compound & case & functional & remark & result \\
\hline
gaseous AlMe3(CO) & name: carbonyltrimethylaluminium & B2GP-PLYP-D3(BJ)//ωB97X-D3(BJ) & not checked against measurements & IP_vert 9.45 eV; first adiabatic ionization energy 8.51 eV; AEA 0.53 eV; anion vertical electron detachment energy (VEDE) 1.46 eV \\
gaseous ZnMe(iBu) & name: isobutyl(methyl)zinc & PBE0-D3(BJ)//ωB97X-D3(BJ) & - & IP_vert 8.65 eV \\
gaseous TaF5(C2H4) & name: (ethylene)pentafluorotantalum & r²SCAN-D4//ωB97X-D3(BJ) & not checked against measurements & IP_vert 11.57 eV; EA_v 0.62 eV; AEA 1.78 eV; anion vertical electron detachment energy (VEDE) 2.93 eV \\
gaseous InMe(hfac) & name: (hexafluoroacetylacetonato)(methyl)indium & ωB97M-V//ωB97X-D3(BJ) & not checked against measurements & IP_vert 7.87 eV; first adiabatic ionization energy 6.66 eV; EA_v 1.67 eV; AEA 2.34 eV; anion vertical electron detachment energy (VEDE) 2.91 eV \\
gaseous HfF4(NMe3) & name: tetrafluoro(trimethylamine)hafnium & PBE0-D3(BJ)//ωB97X-D3(BJ) & not checked against measurements & IP_vert 10.59 eV; adiabatic IP (cation fragments into a weakly bound complex) 8.49 eV \\
gaseous Ni(CO)2 & name: dicarbonylnickel & r²SCAN-D4//ωB97X-D3(BJ) & not checked against measurements; the double hybrid and the other functionals disagree & IP_vert 8.44 eV; EA_v 0.64 eV; AEA 0.78 eV; anion vertical electron detachment energy (VEDE) 0.96 eV \\
gaseous Hf(NH2)(NMe2)3 & name: amidotris(dimethylamido)hafnium & ωB97M-V//ωB97X-D3(BJ) & not checked against measurements & IP_vert 7.64 eV; first adiabatic ionization energy 7.01 eV \\
gaseous SiF3(hfac) & name: trifluoro(hexafluoroacetylacetonato)silane & r²SCAN-D4//ωB97X-D3(BJ) & not checked against measurements & IP_vert 10.78 eV; ionization energy (adiabatic, cation rearranged) 10.29 eV; EA_v 1.68 eV; AEA 2.96 eV; anion vertical electron detachment energy (VEDE) 3.38 eV \\
gaseous Al(O)Me & name: methyloxoaluminium & ωB97M-V//ωB97X-D3(BJ) & not checked against measurements & IP_vert 9.43 eV; first adiabatic ionization energy 9.16 eV; EA_v 0.21 eV; AEA 0.74 eV; anion vertical electron detachment energy (VEDE) 1.41 eV \\
gaseous RhF(CO)2 & name: dicarbonylfluororhodium & ωB97M-V//ωB97X-D3(BJ) & not checked against measurements & IP_vert 9.60 eV; first adiabatic ionization energy 9.26 eV; EA_v 1.39 eV; AEA 1.87 eV; anion vertical electron detachment energy (VEDE) 2.43 eV \\
gaseous NbBr2 & name: niobium dibromide & CCSD(T)//ωB97X-D3(BJ) & not checked against measurements & IP_vert 8.31 eV; first adiabatic ionization energy 7.97 eV; EA_v 1.38 eV \\
gaseous SiMe2Br2 & name: dibromodimethylsilane & CCSD(T)//ωB97X-D3(BJ) & not checked against measurements & IP_vert 10.43 eV; first adiabatic ionization energy 9.85 eV; AEA 0.27 eV; anion vertical electron detachment energy (VEDE) 2.22 eV \\
gaseous S(OH)2 & name: dihydroxosulfur & ωB97M-V//ωB97X-D3(BJ) & not checked against measurements & IP_vert 9.34 eV; first adiabatic ionization energy 8.79 eV \\
gaseous SiH(OH)3 & name: trihydroxysilane & PBE0-D3(BJ)//ωB97X-D3(BJ) & not checked against measurements & IP_vert 11.42 eV; first adiabatic ionization energy 10.43 eV \\
gaseous SnH(NH2)3 & name: triamidohydridotin & PBE0-D3(BJ)//ωB97X-D3(BJ) & not checked against measurements & IP_vert 8.78 eV; first adiabatic ionization energy 8.32 eV \\
gaseous NiCl2(cod) & name: dichloro(1,5-cyclooctadiene)nickel & ωB97M-V//ωB97X-D3(BJ) & not checked against measurements & IP_vert 9.32 eV; EA_v 1.85 eV; AEA 2.23 eV \\